Simulation summary

Task: estimate the Boltzmann equation in r2SCAN result for cotunnite-type barium dihydride.
Answer: Wigner coherence term as a fraction of the total lattice thermal conductivity at 300 K (r2SCAN, Boltzmann transport) 4.00 %, ratio of maximum to minimum directional lattice thermal conductivity at 300 K from the Boltzmann transport equation with the r2SCAN functional 1.11, smallest eigenvalue of the κ_L tensor at 300 K (r2SCAN-BTE) 5.21 W/m·K, ⟨Γ/ω⟩ (phonon BTE, r2SCAN, 300 K) 4.70 % and isotropic average of the lattice thermal conductivity tensor at 300 K (Boltzmann transport, r2SCAN meta-GGA) 5.46 W/m·K

Task: estimate the a thermal average over PBEsol's bands (fitted to HSE06's, with spin-orbit coupling) result for ordered In₀.₇₅Al₀.₂₅P (P4̄3m, #215).
Answer: HSE06 hole conductivity mass m*_cond 0.696 m_e

Task: estimate the DFT-r2SCAN result for Pd5Ge2 (C2/c).
Answer: E_f -0.43 eV per atom

Task: estimate the Boltzmann equation in the hybrid HSE06, with Ra's mass set to 137.3 result for RaZnOS (Cmcm) (temperature: 300, mass of: Ra, mass: 137.3).
Answer: average κ_L at 300 K (HSE06 BTE, one element's mass modified) 3.04 W/m·K, maximum directional κ_lat at T = 300 K from the phonon BTE with HSE06 force constants and an artificial mass for one element 3.94 W/m·K, lowest directional κ_L at 300 K from the HSE06 phonon Boltzmann transport equation with one element's mass modified 2.21 W/m·K, lattice thermal conductivity anisotropy ratio κ_max/κ_min at 300 K (BTE, HSE06, one element's mass changed) 1.78, average isotopically pure lattice thermal conductivity at 300 K (BTE, HSE06, atomic mass of one element changed) 3.06 W/m·K and HSE06-BTE average phonon linewidth normalized by frequency at 300 K with mass substitution on one element 3.23 %

Q: What does DFT-r2SCAN give for Ag₂CdSiTe₂Se₂ (C2, #5)?
A: The bulk modulus B_0 is 46 GPa.

Task: estimate the DFT-r2SCAN result for the (01-15) surface of Ca3Rh7B2 (R-3m).
Answer: surface energy 1.60 J/m2

Q: What does DFT-r2SCAN give for Nb₄Fe₄Si₇ (I4/mmm, #139)?
A: The E_f is -0.53 eV per atom.

Task: estimate the AMSET without the carriers' screening of phonons (r2SCAN's bands fitted to HSE06's, with spin-orbit coupling) result for ordered MgTe₀.₈S₀.₂ (I4̄m2, #119).
Answer: relative contribution of polar optical phonons to electron scattering in the pure crystal at 600 K 96 %, n-type power factor anisotropy at 600 K (AMSET, best-axis peak over worst-axis value at the same doping) 1.8, maximum n-type power factor along the best axis at 600 K (AMSET) 2.7 μW/(cm K²), electrical conductivity at an electron concentration of 10¹⁹ cm⁻³ and 600 K (AMSET) 53 S/cm and AMSET carrier mobility at an n-type doping level of 10¹⁹ cm⁻³ and T = 600 K 33 cm2/V·s